Task: estimate the harmonic transition-state theory on optB88-vdW//rev-vdW-DF2 result for the reaction SiH3CH3* → CH3* + SiH3* on Si-terminated IrSi(011) (axes b < a < c) precovered with 8.9 CH3 per nm² (1.57 nm² cell) (remark: the same calculation in rev-vdW-DF2 missed its lab check on clean surfaces' barriers; the layer rearranges into a lower form than its reference; the layer has a lower arrangement that the search missed; the barrier may be too high, as the path starts above the reactants' lowest state; counts from the reactant's rearranged layer; the top may be too high, as its layer is in a higher form than the reactant's; the barrier may be too low, as DFT didn't follow the whole path).
Answer: log10(k_1/s⁻¹), forward step, T = 200 °C -18.9, log10(k_1/s⁻¹), forward step, T = 300 °C -13.4 and log10(k_1/s⁻¹), forward step, T = 400 °C -9.5